| Compound | Space group | Case | Theory | Surface energy [J/m2] |
|---|---|---|---|---|
| ordered In₀.₅Al₀.₅Sb | #160 | (112̄0) slab, 9.1 Å thick layer | PET-OMAD-S+D3(BJ) (machine-learned potential) | 0.72 |